formula & space group & system & functional & remark & result \\
\hline
WB$_2$ & R-3m & - & HSE06 & - & ΔH$_f$ -0.35 eV per atom \\
MgHfNbC & P2/c & superlattice period 2 + 2 & OFR2 & - & mean density of states in a window of roughly ±0.4 eV centred on E$_F$ 0.576 states/eV per atom \\
Y$_4$CdPdAg$_2$ & P4/mmm & superlattice period 1 + 1 & HSE06 & doubtful: it includes the strain energy of another functional's geometry & ΔH$_f$ -0.52 eV per atom \\
CoPdPt$_6$Ge$_4$ & Pm & - & PBEsol & - & ΔH$_f$ -0.34 eV per atom \\
LuOBr & - & 2D form, 180°-twisted bilayer, Br-on-O stacking & HISS+SOC & - & ionization potential 8.23 eV \\
AsTe & Fm-3m & - & HSE06 & doubtful: it includes the strain energy of another functional's geometry & ΔH$_f$ 0.17 eV per atom \\
CrFeCoRu & I-4m2 & superlattice period 3 + 3 & PBEsol & doubtful & D$_{calc}$ 9.855 g/cm^3; mean nearest-neighbour (NN) spacing 2.501 angstrom; length of lattice vector a 3.580 angstrom; c-axis lattice parameter 21.13 angstrom; mean Fe–neighbor distance (12 nearest neighbors) 2.522 angstrom; mean Co–neighbor distance (12 nearest neighbors) 2.513 angstrom \\
LiSePS & Pm & - & PBEsol & - & mean shortest distance from P to any other atom 2.072 angstrom \\
TiNbAl$_2$ & P4/mmm & superlattice period 1 + 1 & BEEF-vdW & - & bulk modulus B$_0$ 131 GPa \\
α-AgGaO$_2$ & R-3m & - & r2SCAN & doubtful & directionally averaged hole effective mass (harmonic mean) 0.710 m0 \\
Zn2HfSnO6 & R3 & 2 + 2 superlattice & optB88-vdW & - & directionally averaged hole effective mass (harmonic mean) 2.983 m0 \\
MoWCo8Pt2 & P-4m2 & 1 + 1 superlattice & r2SCAN+rVV10 & doubtful & calculated energy band gap 0.00 eV \\
ordered PdPtSi$_{0.5}$Ge$_{0.5}$ & P3m1 & superlattice period 1 + 1 & OFR2 & doubtful: it includes the strain energy of another functional's geometry & ΔH$_f$ -0.56 eV per atom \\
CdBr2 & - & sheet, two layers, turned 180°, Br over Cd & r2SCAN+D3(BJ) & - & length of lattice vector a 3.987 angstrom; mean nearest-neighbour (NN) spacing 2.788 angstrom; geometric thickness (center to center of the outermost atoms) 9.489 angstrom; center-to-center interlayer distance 6.340 angstrom \\
Ti2Co2SiGe & Pmc21 & 4 + 4 superlattice & PBEsol & - & volume 13.0 Å³ per atom \\
A15 Ta3Ge & Pm-3n & - & rSCAN & - & mean density of states in a window of roughly ±0.4 eV centred on E$_F$ 0.908 states/eV per atom \\